With r²SCAN, we obtain for Li2BaPt3 (space group P6/mmm, #191) a ρ_calc of 11.33 g/cm3, a ΔE vs. competing phases of -37 meV per atom, a cohesive energy per atom of 4.48 eV/atom and a DOS at the Fermi level of 0.23 per eV per atom.
Calculations on a (110)-oriented surface of Nb3V (space group Cmcm, #63) with r²SCAN yield a surface formation energy of 2.38 J/m².
Calculations on a (131)-oriented surface of LiAg4Sb (space group Cmmm, #65) with r²SCAN yield a work function φ of 4.35 eV.
With r²SCAN, we obtain for a (0001)-oriented surface of ruthenium(VI) oxide (space group P6_322, #182) a work function φ of 6.50 eV.